DFT results

intermediate local minimum on the PES of the gas-phase insertion HfI4 + GeH2 → Hf(GeH2I)I3, singlet state, off-pathway, with both old and new bonds present | r2SCAN-D4//ωB97X-D3(BJ) (remark: not checked against measurements) | enthalpy at 298 K relative to the separated reactants -140.9 kJ/mol
the reactant complex of the gas-phase protolysis Pt(CH3)(cod)(OH) + H2O → Pt(cod)(OH)2 + CH4, singlet; cod: 1,5-cyclooctadiene | ωB97M-V//ωB97X-D3(BJ) (remark: not checked against measurements) | enthalpy at 298 K relative to the separated reactants -39.9 kJ/mol
reactant complex of the gas-phase ligand exchange TiHCpCl2 + AlH3 → TiH2CpCl + AlH2Cl, spin multiplicity 1 | r2SCAN-D4//ωB97X-D3(BJ) (remark: not checked against measurements) | enthalpy at 298 K relative to the separated reactants -123.5 kJ/mol
prereaction adduct in the vapor-phase silylation InF3 + SiH2Cl2 → In(SiHCl2)F2 + HF, spin multiplicity 1 | r2SCAN-D4//ωB97X-D3(BJ) (remark: not checked against measurements) | enthalpy at 298 K relative to the separated reactants -60.6 kJ/mol
gas-phase adduct of Sn(CH3O)2(CH3)2 with CH3OH preceding protonolysis to Sn(CH3O)3(CH3) and CH4, spin multiplicity 1 | r2SCAN-D4//ωB97X-D3(BJ) (remark: not checked against measurements) | enthalpy at 298 K relative to the separated reactants -40.0 kJ/mol
product complex for the gas-phase ligand-exchange reaction TiHI3 + SiH4 → TiH2I2 + SiH3I, spin multiplicity 1 | PBE0-D3(BJ)//ωB97X-D3(BJ) (remark: not checked against measurements) | enthalpy at 298 K relative to the separated reactants 65.0 kJ/mol
IrCl3···CH3OH precursor complex on the gas-phase oxidative-addition pathway to IrH(CH3O)Cl3, triplet electronic state | ωB97M-V//ωB97X-D3(BJ) (remark: not checked against measurements; strong spin-orbit coupling is left out) | enthalpy at 298 K relative to the separated reactants -132.1 kJ/mol
the product complex of the gas-phase reaction Hf(CH3)2Cp2 + SiCl(OSiH3)3 → Hf(CH3)2CpCl + Si(OSiH3)3(cyclo[CHCHCHCHCH]), singlet; second reactant: a molecular model of a chloride; surface modeled: silica | PW6B95-D3(BJ)//ωB97X-D3(BJ) (remark: not checked against measurements) | enthalpy at 298 K relative to the separated reactants 27.6 kJ/mol
the reactant complex of the gas-phase abstraction Ir(Me-amd)(CO)2 + O → Ir(CH3NC(CH2)NCH3)(CO)2 + OH, triplet; Me-amd: N,N'-dimethylacetamidinate | r2SCAN-D4//ωB97X-D3(BJ) (remark: not checked against measurements) | enthalpy at 298 K relative to the separated reactants -145.7 kJ/mol
the reactant complex of the gas-phase oxidative addition Rh(C2H4)(acac) + HF → RhH(C2H4)(acac)F, singlet; acac: acetylacetonate | ωB97M-V//ωB97X-D3(BJ) (remark: not checked against measurements) | enthalpy at 298 K relative to the separated reactants -57.6 kJ/mol
product complex of the gas-phase abstraction MoH2Cp2 + F → MoHCp2 + HF, spin doublet | ωB97M-V//ωB97X-D3(BJ) (remark: not checked against measurements) | enthalpy at 298 K relative to the separated reactants -322.9 kJ/mol
reactant complex of the gas-phase protonolysis Co(acac)2 + (CH3)2NNH2 → Co(CH3N(CH3)NH)(acac) + Hacac, quartet; Hacac: acetylacetone (enol), acac: acetylacetonate | ωB97M-V//ωB97X-D3(BJ) (remark: not checked against measurements) | enthalpy at 298 K relative to the separated reactants -61.0 kJ/mol
product complex (PC) for the abstraction ReF6(g) + SiCl3(g) → ReF5(g) + SiCl3F(g), triplet electronic state | PBE0-D3(BJ)//ωB97X-D3(BJ) (remark: not checked against measurements; strong spin-orbit coupling is left out) | enthalpy at 298 K relative to the separated reactants -287.9 kJ/mol
product complex of the gas-phase protolysis MnCp2 + HBr → MnCpBr + CpH, sextet | PW6B95-D3(BJ)//ωB97X-D3(BJ) (remark: not checked against measurements; a ground state's spin is unsure) | enthalpy at 298 K relative to the separated reactants -95.2 kJ/mol
an intermediate of the gas-phase ligand exchange Rh(EtCp)(cod) + Al(CH3)3 → Rh(CH3)(cod) + Al(EtCp)(CH3)2, singlet, with both the old and the new bonds; cod: 1,5-cyclooctadiene | ωB97M-V//ωB97X-D3(BJ) (remark: not checked against measurements) | enthalpy at 298 K relative to the separated reactants 25.3 kJ/mol
product complex of the gas-phase abstraction Ru(chd)(CO)3 + O → Ru(cyclo[CH2CHCHCHCHCH])(CO)3 + OH, triplet; chd: 1,3-cyclohexadiene | ωB97M-V//ωB97X-D3(BJ) (ωB97X-V for some structures) (remark: not checked against measurements) | enthalpy at 298 K relative to the separated reactants -227.7 kJ/mol
reactant complex (RC) for the ligand-exchange reaction InF3 + SiCl4 → InClF2 + SiCl3F in the gas phase, spin multiplicity 1 | PW6B95-D3(BJ)//ωB97X-D3(BJ) (remark: not checked against measurements) | enthalpy at 298 K relative to the separated reactants -38.2 kJ/mol
product complex (PC) for the abstraction RuCl4(g) + CH3(g) → RuCl3(g) + CH3Cl(g), spin doublet | ωB97M-V//ωB97X-D3(BJ) (remark: not checked against measurements; a ground state's spin is unsure) | enthalpy at 298 K relative to the separated reactants -149.9 kJ/mol
product-complex minimum on the gas-phase potential energy surface for the protolysis Rh(OH)2F4 + H2O → Rh(OH)3F3 + HF, spin multiplicity 4 | ωB97M-V//ωB97X-D3(BJ) (remark: not checked against measurements) | enthalpy at 298 K relative to the separated reactants -59.0 kJ/mol
product complex for the gas-phase ligand-exchange reaction SiH2(OCH3)2 + AlH3 → SiH3OCH3 + AlH2(CH3O), spin multiplicity 1 | ωB97M-V//ωB97X-D3(BJ) (remark: not checked against measurements) | enthalpy at 298 K relative to the separated reactants -126.6 kJ/mol
the reactant complex of the gas-phase protolysis Al(OH)2Cl + H2O → Al(OH)3 + HCl, singlet | PBE0-D3(BJ)//ωB97X-D3(BJ) (remark: not checked against measurements) | enthalpy at 298 K relative to the separated reactants -96.7 kJ/mol
the reactant complex of the gas-phase ligand exchange ScBr3 + GeH4 → ScHBr2 + GeH3Br, singlet | r2SCAN-D4//ωB97X-D3(BJ) (remark: not checked against measurements) | enthalpy at 298 K relative to the separated reactants -41.2 kJ/mol
the reactant complex of the gas-phase abstraction RhH(PF3)4 + NH2 → Rh(PF3)4 + NH3, doublet | PW6B95-D3(BJ)//ωB97X-D3(BJ) (remark: not checked against measurements) | enthalpy at 298 K relative to the separated reactants -7.3 kJ/mol
reactant complex of the gas-phase reaction Mo(MeCp)(CO)(NO) + Si(OH)3(Si(OH)3) → Mo(Si(OH)3)2(MeCp)(CO)(NO), singlet; second reactant: a molecular model of an oxygen vacancy, which is an Si-Si bond; surface modeled: silica | PBE0-D3(BJ)//ωB97X-D3(BJ) (remark: not checked against measurements) | enthalpy at 298 K relative to the separated reactants -136.0 kJ/mol
gas-phase adduct of MoOCl3 with H2O2 preceding protonolysis to MoO(OOH)Cl2 and HCl, spin doublet | PBE0-D3(BJ)//ωB97X-D3(BJ) (remark: not checked against measurements) | enthalpy at 298 K relative to the separated reactants -80.8 kJ/mol
the product complex of the gas-phase ligand exchange Sn(N(CH3)2)4 + BH3 → SnH(N(CH3)2)3 + BH2N(CH3)2, singlet | ωB97M-V//ωB97X-D3(BJ) (remark: not checked against measurements) | enthalpy at 298 K relative to the separated reactants -241.7 kJ/mol
product-complex minimum on the gas-phase potential energy surface for the protolysis MoCl4F + HF → MoCl3F2 + HCl, spin doublet | ωB97M-V//ωB97X-D3(BJ) (remark: not checked against measurements) | enthalpy at 298 K relative to the separated reactants -40.8 kJ/mol
the reactant complex of the gas-phase protolysis MoOCl4 + CH3C(O)OH → MoO(CH3C(O)O)Cl3 + HCl, singlet | PW6B95-D3(BJ)//ωB97X-D3(BJ) (remark: not checked against measurements) | enthalpy at 298 K relative to the separated reactants -67.2 kJ/mol
product complex for the gas-phase ligand-exchange reaction TaH(CH3O)4 + SiH4 → TaH2(CH3O)3 + SiH3OCH3, spin multiplicity 1 | PW6B95-D3(BJ)//ωB97X-D3(BJ) (remark: not checked against measurements) | enthalpy at 298 K relative to the separated reactants 6.9 kJ/mol
reactant complex (RC) for MoF5 + CH3CH(CH3)OH → Mo(CH3CH(CH3)O)F4 + HF (protolysis, gas phase), spin doublet | PBE0-D3(BJ)//ωB97X-D3(BJ) (remark: not checked against measurements) | enthalpy at 298 K relative to the separated reactants -102.4 kJ/mol
reactant complex of the gas-phase ligand exchange Ta(N(CH3)2)5 + AlH(CH3)2 → TaH(N(CH3)2)4 + Al(N(CH3)2)(CH3)2, spin multiplicity 1 | PBE0-D3(BJ)//ωB97X-D3(BJ) (remark: not checked against measurements) | enthalpy at 298 K relative to the separated reactants -84.8 kJ/mol
product complex of the gas-phase silylation Pt(acac)2 + SiH2Cl2 → Pt(SiHCl2)(acac) + Hacac, singlet; Hacac: acetylacetone (enol), acac: acetylacetonate | PW6B95-D3(BJ)//ωB97X-D3(BJ) (remark: not checked against measurements) | enthalpy at 298 K relative to the separated reactants -48.0 kJ/mol